crystal	space group	system	theory	remark	result	measured
HgGe2SnTe4	Cmmm	-	DFT (PBEsol)	-	N(E) within ~0.2 eV of E_F 0.345 states/eV per atom	-
M-yttrium tantalate	C2/c	-	r2SCAN meta-GGA	-	minimum Ta–neighbor distance d_min 1.867 Å	-
InAg2F5	Cmcm	-0.5% (010) biaxial strain	HSE06 hybrid DFT	-	computed band gap E_g 2.88 eV	-
PbY6Ge3Si4	P1	-4.5% (001) biaxial strain	revTPSS	-	computed band gap E_g 0.00 eV	-
In2Sr2S5	Ima2	-	SevenNet-0 (machine-learned potential)	-	E_f -1.24 eV per atom	-
SnNa2BrI3	I4mm	P = 3 GPa	r2SCAN meta-GGA	doubtful: the k-mesh, or the interpolation on it, may be too coarse	directionally averaged hole effective mass (harmonic mean) 0.070 m0	-
nickel monophosphide (NiP)	Pnma	in the RuP lattice	SG4	-	N(E) within ~0.4 eV of E_F 0.577 states/eV per atom	-
Ga2Mn3Si	Cmmm	-	r2SCAN meta-GGA	-	E_f -0.19 eV per atom	-
CdTl4P4Se	R3m	-	HSE06 hybrid DFT	-	computed band gap E_g 0.00 eV	-
face-centered cubic xenon	-	-	r²SCAN+rVV10	-	conduction-band effective mass 0.38 m0	-
YNaSSe	R3m	-	PBE0	-	computed smallest direct gap 4.526 eV	-
BaScCoO6	P312	-	BEEF-vdW	-	N(E) within ~0.2 eV of E_F 0.663 states/eV per atom; spin polarization ratio near the Fermi energy -99.98 %; largest on-site spin moment 1.442 μB	-
NbRuIr2	P4/mmm	-	optB88-vdW	-	computed band gap E_g 0.00 eV	-
Hg2InAlCl4	Cm	-	PET-OMat-S (machine-learned potential)	doubtful: it relaxed to a cell whose proportions differ from the given one's by over 8%	shear modulus (VRH average) 1.79 GPa; modulus of elasticity (Hill average) 4.69 GPa; Poisson's ratio ν_H in the Hill approximation 0.311; polycrystalline P-wave velocity 1.299 km/s; transverse sound velocity v_t of the polycrystalline aggregate 0.680 km/s; θ_D^el 68.09 K	-
CaF2-type iron disilicide	-	-	PBEsol+DMFT	-	max. long-lived d moment (PM state) 0.295 μB; largest equal-time local magnetic moment of any d shell 1.601 μB; mass enhancement m*/m 1.338	-
ZnCuScMg	P-43m	-	r2SCAN meta-GGA	-	E_f -0.22 eV per atom	-
PdTi	P4/nmm	in the TiAu lattice	MN15-L	-	N(E) within ~0.2 eV of E_F 0.958 states/eV per atom; ⟨v_F⟩ 2.722 10⁵ m/s	-
Pt6CrP	P4/mmm	-	MACE-MPA-0 (machine-learned potential)	-	volume per atom 15.1 Å³ per atom	-
Pb2TiO4	I4/mmm	-	HSE06 hybrid DFT	-	computed smallest direct gap 2.695 eV; directionally averaged hole effective mass (harmonic mean) 0.408 m0	-
HfCoNi4	F-43m	-	DFT (PBEsol)	-	volume per atom 11.9 Å³ per atom	-
zirconium pentatelluride (ZrTe5)	Cmcm	-	revPBE0	-	computed smallest direct gap 0.531 eV	optical gap = 0.03 eV (single crystal, 3e+16 carriers per cm³, low-carrier sample A, absorption onset well above the 6 meV band gap, optical conductivity)
PbSi3	Pmmn	-	r2SCAN meta-GGA	-	crystal density 4.975 g/cm^3; average nearest-neighbour interatomic distance 2.413 Å; lattice parameter along the a axis 4.069 Å; cell parameter along the b axis 8.174 Å; cell length c 5.849 Å; average nearest-neighbor distance at the 4-coordinate Pb site 2.652 Å	-
La2STeH2	P-3m1	+2% [1-100] uniaxial strain	HSE06 hybrid DFT	-	computed band gap E_g 2.49 eV	-
BiInAg3Ni	P3m1	-	PET-OMat-S (machine-learned potential)	-	minimum optical phonon frequency ω_min at the Γ point (imaginary modes negative) 52.69 cm-1	-